Calculated properties

Compound  Case  Method  Remark  Result
cyclo[C(CC)CCC(CH)CHCH]* → cyclo[C(C)CCC(CC)CHCH]* + H* on Ru(10-15)  -  optB88-vdW//rev-vdW-DF2  not checked against measurements  surface reaction energy ΔE, each adsorbate in its own cell 0.22 eV
Mo(110) with 0.9×10¹⁴ Cl/cm² on its terrace  etch step *MoCl3 + *Cl → MoCl4(g) (the Mo is an adatom, and takes Cl from the terrace), lateral cell area of 1.12 nm²  r2SCAN+rVV10  not checked against measurements; the initial surface has a lower form  reaction energy to the adsorbed product in its lowest form found 0.22 eV